DFT results

r2SCAN predicts that a neutral vacancy on the oxygen sublattice in GaIr$_{2}$O$_{6}$ in #113 has a total magnetic moment difference (cell with one vacancy minus perfect cell) of 0.08 Bohr magnetons.
HSE06 predicts that a neutral O vacancy in Li2SiO3 in Cmc21 has a total magnetic moment difference (cell with one vacancy minus perfect cell) of 0.00 Bohr magnetons.
r2SCAN predicts that a neutral vacancy on the copper sublattice in Cu$_{2}$CdSiTeS$_{3}$ in #8 has a total magnetic moment difference (cell with one vacancy minus perfect cell) of 0.00 Bohr magnetons.
r2SCAN predicts that a neutral Zn vacancy in Pa2AuZn3 in Fmmm has a total magnetic moment difference (cell with one vacancy minus perfect cell) of 1.44 Bohr magnetons.
r2SCAN+rVV10 predicts that a neutral Te vacancy in AcTe in Fm-3m has a total magnetic moment difference (cell with one vacancy minus perfect cell) of 0.00 Bohr magnetons.
r2SCAN+rVV10 gives a neutral Zn vacancy in MgZnO2 in P3m1 a total magnetic moment difference (cell with one vacancy minus perfect cell) of 2 Bohr magnetons.
r2SCAN predicts that a neutral vacancy on the oxygen sublattice in Pb$_{2}$WO$_{5}$ in #12 has a total magnetic moment difference (cell with one vacancy minus perfect cell) of 0.00 Bohr magnetons.
r2SCAN+rVV10 predicts that a neutral vacancy on the aluminum sublattice in Tm$_{2}$AlTe in #63 (remark: 4f moments left out) has a total magnetic moment difference (cell with one vacancy minus perfect cell) of 0.00 Bohr magnetons.
r2SCAN gives a neutral vacancy on the gallium sublattice in Sm$_{2}$Ir$_{3}$Ga$_{9}$ in #63 (remark: 4f moments left out) a total magnetic moment difference (cell with one vacancy minus perfect cell) of 0.00 Bohr magnetons.
r2SCAN predicts that a neutral vacancy on the silver sublattice in KAg$_{6}$Se$_{4}$ in #139 has a total magnetic moment difference (cell with one vacancy minus perfect cell) of 0.00 Bohr magnetons.
r2SCAN predicts that a neutral O vacancy in Rb2Pd3PtO6 in R-3m has a total magnetic moment difference (cell with one vacancy minus perfect cell) of 0.00 Bohr magnetons.
r2SCAN gives a neutral vacancy on the silver sublattice in Na$_{2}$AgSb in #63 a total magnetic moment difference (cell with one vacancy minus perfect cell) of 0.97 Bohr magnetons.
r2SCAN predicts that a neutral vacancy on the nickel sublattice in Zr$_{4}$Ni$_{3}$Ir in #25 has a total magnetic moment difference (cell with one vacancy minus perfect cell) of 0.00 Bohr magnetons.
r2SCAN+rVV10 gives a neutral vacancy on the antimony sublattice in Mg$_{2}$ScSbO$_{6}$ in #146 a total magnetic moment difference (cell with one vacancy minus perfect cell) of 1 Bohr magnetons.
r2SCAN predicts that a neutral vacancy on the oxygen sublattice in Sr$_{5}$Nb$_{4}$O$_{15}$ in #165 has a total magnetic moment difference (cell with one vacancy minus perfect cell) of 0.17 Bohr magnetons.
r2SCAN predicts that a neutral vacancy on the sulfur sublattice in Ba$_{5}$In$_{4}$Te$_{4}$S$_{7}$ in #44 has a total magnetic moment difference (cell with one vacancy minus perfect cell) of 0.00 Bohr magnetons.
r2SCAN predicts that a neutral vacancy on the nitrogen sublattice in rocksaline MgMoN$_{2}$ has a total magnetic moment difference (cell with one vacancy minus perfect cell) of 1 Bohr magnetons.
r2SCAN+rVV10 predicts that a neutral vacancy on the selenium sublattice in BaSe$_{3}$ in #113 has a total magnetic moment difference (cell with one vacancy minus perfect cell) of 0.00 Bohr magnetons.
HSE06 predicts that a neutral vacancy on the oxygen sublattice in body-centered cubic Ag$_{3}$PO$_{4}$ has a total magnetic moment difference (cell with one vacancy minus perfect cell) of 0.00 Bohr magnetons.
r2SCAN predicts that a neutral vacancy on the chromium sublattice in Cr$_{3}$Rh$_{5}$ in #38 has a total magnetic moment difference (cell with one vacancy minus perfect cell) of 3.19 Bohr magnetons.
r2SCAN predicts that a neutral vacancy on the silver sublattice in Ag$_{4}$SnSe$_{5}$ in #87 has a total magnetic moment difference (cell with one vacancy minus perfect cell) of 0.00 Bohr magnetons.
r2SCAN+rVV10 gives a neutral vacancy on the titanium sublattice in brookite TiO$_{2}$ a total magnetic moment difference (cell with one vacancy minus perfect cell) of 2 Bohr magnetons.
r2SCAN gives a neutral vacancy on the gallium sublattice in CeIrGa in #62 a total magnetic moment difference (cell with one vacancy minus perfect cell) of -1.16 Bohr magnetons.
r2SCAN predicts that a neutral vacancy on the magnesium sublattice in Mg$_{3}$ZnTe$_{4}$ in #121 has a total magnetic moment difference (cell with one vacancy minus perfect cell) of 0.00 Bohr magnetons.
r2SCAN gives a neutral N vacancy in ZrMoN2 in Pnma a total magnetic moment difference (cell with one vacancy minus perfect cell) of 0.00 Bohr magnetons.
HSE06 gives a neutral vacancy on the tellurium sublattice in Cu$_{2}$ZnSiTeS$_{3}$ in #8 a total magnetic moment difference (cell with one vacancy minus perfect cell) of 0.00 Bohr magnetons.
r2SCAN predicts that a neutral vacancy on the oxygen sublattice in Ba$_{2}$Ta$_{15}$O$_{32}$ in #148 has a total magnetic moment difference (cell with one vacancy minus perfect cell) of 0.00 Bohr magnetons.
r2SCAN+U gives a neutral vacancy on the vanadium sublattice in V$_{4}$O$_{7}$ in #2 a total magnetic moment difference (cell with one vacancy minus perfect cell) of -5 Bohr magnetons.
r2SCAN predicts that a neutral vacancy on the nickel sublattice in NbNiSi in #62 has a total magnetic moment difference (cell with one vacancy minus perfect cell) of 0.00 Bohr magnetons.
r2SCAN+rVV10 predicts that a neutral vacancy on the indium sublattice in Y$_{2}$InSe in #63 has a total magnetic moment difference (cell with one vacancy minus perfect cell) of 0.00 Bohr magnetons.
r2SCAN predicts that a neutral Sr vacancy in Sr2Pt2Sn in Fdd2 has a total magnetic moment difference (cell with one vacancy minus perfect cell) of 0.00 Bohr magnetons.
r2SCAN+U predicts that a neutral vacancy on the vanadium sublattice in IrVO$_{5}$ in #15 has a total magnetic moment difference (cell with one vacancy minus perfect cell) of 0.35 Bohr magnetons.